First-principles data

r²SCAN+U run on Ca2V3O8 (C2/m) finished: shear modulus G = 58 GPa, elastic modulus = 151 GPa
r²SCAN+rVV10 run on KHoTe4 (P4/nbm), (001) surface, atoms: as cut (remark: 4f levels left out) finished: ionisation potential from a semi-local functional = 0.90 eV, electron affinity (semilocal DFT) = 0.60 eV